Simulation summary

Formula; Space group; Case; experiment; Functional; Remark; Conduction-band effective mass [m_e]
Cd4PbS3Se2; C2/m, No. 12; -; -; DFT (r2SCAN); -; 0.27
HfAg3NaTe4; P-43m, No. 215; +2.4% uniaxial strain along [001]; -; DFT (LDA); -; 0.40
CH4N2Te; P21212; -; -; r2SCAN+D3(BJ); doubtful; 1.32
C4H5ClN2O4; P2_1/c, No. 14; at 3 GPa; -; r2SCAN+D3(BJ); doubtful: the result may have an error that comes from the set-up or the analysis; 3.37
ordered Cd0.2Zn0.8Se0.6Te0.4; Cm, No. 8; +1.6% biaxial strain in the (001) plane, other dimensions held; -; DFT-PBEsol; -; 0.07
InS; P6_3/mmc, No. 194; -; InS (orthorhombic, Pnnm): electron mass 0.4 m_e; PBEsol+D3(BJ); -; 0.16
MgCaO4; P-1, No. 2; P-1 order with 58% unlike pairs; -; DFT-PBEsol; doubtful; 2.09
Sc2MgSiSe6; R-3, No. 148; -; -; DFT-PBEsol; -; 0.85